DFT results

When a pair made of aluminum incorporated on the silicon sublattice and lanthanum incorporated on the zirconium sublattice (Al(Si)–La(Zr)) in zircon-type ZrSiO4 is calculated with HSE06, the M_tot (q = -1) is 1 μ_B and the M_tot (q = -2) is 0 μ_B.
When the (1 3 2) face of Mg4MnTe4Se [I-4] (Mg-terminated, with Mg2MnTe4Se beneath, from the bulk band edges) is calculated with HSE06, the CBM depth below vacuum is 3.1 eV.
When nitrogen incorporated on the sulfur sublattice (N(S)) in Zn4(P2S6)3 [C2/m] (site 4i at 0.4 0 0.12) is calculated with HSE06, the (1+/1−) defect level above the top of the valence band is 0.90 eV and the (1+/1−) defect level below the bottom of the conduction band is 1.87 eV.
When gold incorporated on the aluminum sublattice (Au(Al)) in wurtzite AlN [P63mc] (in the growth that favours it most) is calculated with r²SCAN with HSE06 band edges, the formation energy with the Fermi level at midgap is 5.88 eV.
We ran r²SCAN+rVV10 with HSE06 band edges on Er on W's site in WMoS4 [P-6m2] (remark: further charges may be stable; 4f levels left out) and found that its acceptor ionization energy (0/1−) is 0.09 eV and its (0/1−) defect level below the bottom of the conduction band is 1.28 eV.
We ran r²SCAN+rVV10 on LiTlHPO3 [C2] and found that its energy per unit area required to peel a layer from the bulk is 17.5 meV/Å², its exfoliation energy is 33 meV per atom and its ionisation energy I of the free-standing layer is 5.92 eV.
We ran r2SCAN on a random solid solution of MnIr0.25Rh0.75 [Pm-3m] and found that its mixing enthalpy is 22.1 meV per atom, its regular-solution coefficient of the mixing energy is 0.235 eV per shared site, its density is 10.72 g/cm3 and its departure of the cell volume from Vegard's law (positive if larger) is 0.2 %.
We ran r2SCAN on the (1 1 1) face of intermetallic NaAg2 [Fd-3m] (terminated by half a layer of Ag, with Na beneath) and found that its specific surface energy is 0.7 J/m2.
We ran r2SCAN on an isolated Sn impurity in Hf5C4N [Immm] (remark: it replaces Hf; with a chemical potential of -2.23 eV for the replaced atom) and found that its enthalpy of dissolution of the solute from its elemental form is 3.78 eV.
We ran r2SCAN on the (101) surface of SrPd2Sb2 [P4/nmm] (ending in half a plane of Sr over half a plane of Sr and PdSb) and found that its specific surface energy is 0.8 J/m2.
When oxygen incorporated on the selenium sublattice (O(Se)) in Bi4(P2Se6)3 [P-1] (site 2i at 0.17 0.78 0.3, in the growth that favours it most) is calculated with r²SCAN+rVV10 with HSE06 band edges, the formation energy with the Fermi level at midgap is 0.49 eV.
We ran HSE06 on the (0 1 -1) face of BaAg2SnTeSe3 [P1] (terminated by half a layer of Ba, with Se beneath, from the bulk band edges) and found that its E_vac − E_VBM is 3.5 eV.
We ran r²SCAN with HSE06 band edges on Ba vacancy in Ba2NdSbO6 [R-3] (in the growth that favours it most) and found that its formation energy with the Fermi level at midgap is -0.08 eV.
We ran r²SCAN+rVV10 on the titanium tin selenide TiSnSe4 [P2/m] and found that its energy per unit area required to peel a layer from the bulk is 17.4 meV/Å², its exfoliation energy is 70 meV per atom, its interlayer binding energy for an energetically more favourable stacking is 18.4 meV/Å², its N(E_F) of the monolayer is 0.21 per eV per atom and its single-layer band overlap is 0.49 eV.
When Ag vacancy in AgZnInTe3 [Cm] (in the growth that favours it most) is calculated with r²SCAN+rVV10 with HSE06 band edges, the formation energy with the Fermi level at midgap is 0.07 eV.
We ran r²SCAN+rVV10 with HSE06 band edges on nitrogen incorporated on the germanium sublattice (N(Ge)) in Sr2AlGeP [P21/m] (in the growth that favours it most) and found that its E_form at the VBM (q = +1) is 2.84 eV, its E_form at the VBM (q = 0) is 3.31 eV and its E_form at the VBM (q = -1) is 3.87 eV.
We ran r²SCAN+U+rVV10 on the (0001) face of Ni2Ge(BO3)2 [R-3] (terminated by half a layer of Ge, with BO3 beneath) and found that its outward relaxation of surface Ge atoms relative to the slab center is -0.38 Å.
We ran r²SCAN+U on the (0 0 1) face of K2Fe(SO4)2·6H2O [P21/c] (terminated by H (out of OH2), with H, OH (out of OH2), 2 O, H, K, SO2H, O, H, FeO2, H, O, SO2H, K, H, 2 O, OH2, H, H, OH2 and 2 O beneath) and found that its computed band gap at the surface is 3.44 eV.
When fluorine incorporated on the sulfur sublattice (F(S)) in CdInAsS [R3m] (in the growth that favours it most) is calculated with r²SCAN+rVV10 with HSE06 band edges (remark: further charges may be stable), the E_form at the VBM (q = +1) is 0.33 eV and the E_form at the VBM (q = -1) is 2.08 eV.
We ran r2SCAN on the (02-21) face of barium iridium oxide Ba4IrO6 [R-3c] (terminated by half a layer of Ba2Ir, with O beneath) and found that its vacuum-referenced binding energy of the highest occupied slab state is 2.07 eV and its mean of the two principal surface stresses (tension positive) is 0.7 N/m.
When Mg on Y's site in SrY2O4 [Fd-3m] (in the growth that favours it most) is calculated with r²SCAN with HSE06 band edges, the formation energy with the Fermi level at midgap is 0.82 eV.
When the (0 0 1) face of intermetallic Ru2Sn3 [P-4c2] (terminated by half a layer of Ru, with 2 Sn beneath) is calculated with r2SCAN, the outward relaxation of surface Ru atoms relative to the slab center is -0.37 Å.
We ran r2SCAN on the (0001) surface of RhSn4 [P3121] (ending in Sn over Rh and, on the other side, ending in 2 Sn over Sn) and found that its mean surface excess energy per unit area is 0.87 J/m2 and its mean tensile surface stress τ (in-plane average) is 0.7 N/m.
We ran r²SCAN with HSE06 band edges on thulium incorporated on the tantalum sublattice (Tm(Ta)) in tantalum vanadium oxide Ta9VO25 [I-4] (site 8g at 0.12 0.68 1.0, in the growth that favours it most) and found that its formation energy with the Fermi level at midgap is 2.31 eV.
We ran HSE06 on the (10-14) face of dolomite (CaMg(CO3)2) (O-terminated, with O and CaMgC2O2 beneath, from the bulk band edges) and found that its E_vac − E_VBM is 7.9 eV.
When Cd vacancy in CsCdP3O9 [Pnma] (in the growth that favours it most) is calculated with r²SCAN with HSE06 band edges (remark: further charges may be stable), the formation energy with the Fermi level at midgap is 1.47 eV.
We ran r2SCAN on the (0 1 0) face of sodium lithium gallium arsenide Na2LiGaAs2 [Cmce] (Na-terminated, with As beneath, from the bulk band edges) and found that its CBM depth below vacuum is 1.4 eV.
When a pair made of boron incorporated on the magnesium sublattice and boron incorporated on the magnesium sublattice (B(Mg)–B(Mg)) in rock-salt MgO is calculated with HSE06, the pair binding energy (> 0 is attractive) for B(Mg)^1+ + B(Mg)^1+ -> (B(Mg)-B(Mg))^2+ is 0.73 eV, the pair binding energy (> 0 is attractive) for B(Mg)^0 + B(Mg)^0 -> (B(Mg)-B(Mg))^0 is 4.67 eV and the pair binding energy (> 0 is attractive) for B(Mg)^1- + B(Mg)^0 -> (B(Mg)-B(Mg))^1- is 4.59 eV.
We ran r2SCAN on the (130) surface of V3PN [Cmcm] (ending in P over V) and found that its specific surface energy is 1.2 J/m2.
When a dilute Fe solute in D019 WCo3 [P63/mmc] is calculated with r2SCAN (remark: it replaces Co; with a chemical potential of 0.0 eV for the replaced atom), the enthalpy of dissolution of the solute from its elemental form is 0.36 eV.
When MgPSe2S [C2/m] is calculated with r²SCAN+rVV10, the computed energy band gap of an isolated layer is 2.68 eV.
When the (1 1 0) face of lutetium nickel boride Lu2Ni3B6 [Cmmm] (terminated by 2 B, with Lu beneath) is calculated with r2SCAN, the mean of the two principal surface stresses (tension positive) is 0.2 N/m.